First-principles data

| Compound | Space group | Case | Method | Remark | Electron band mass [m₀] |
|---|---|---|---|---|---|
| orthorhombic CuH2NaS2 | Pccm | (010) plane strained biaxially by -0.5% | r2SCAN | - | 0.42 |
| Ca2ZrTiO6 | I4/m | - | PBEsol | doubtful | 0.91 |
| rhombohedral Al2O3 | R3m | +2.4% strain along [0001], no Poisson relaxation | PBE+D4 | - | 0.36 |
| cubic LiNaSe | F-43m | (001) plane strained biaxially by -0.75% | GLLB-SC | - | 0.31 |
| orthorhombic AlBN2 | Pmm2 | - | rev-vdW-DF2 | - | 0.46 |
| ScGaAl2N4 | P3m1 | - | revPBE | - | 0.27 |
| orthorhombic ordered W0.75Mo0.25SeTe | Pmm2 | (010) plane strained biaxially by +3% | PBE+D3(BJ) | - | 0.49 |
| monoclinic ordered ZnS0.25Se0.25Te0.5 | Pm | - | PBEsol | - | 0.10 |